Simulation summary

- NaICl2 (space group C2/c): DFT-HSE06 minimum distance from Na to its nearest neighbors 2.788 Å, distance from Na to its farthest first-shell neighbor 3.000 Å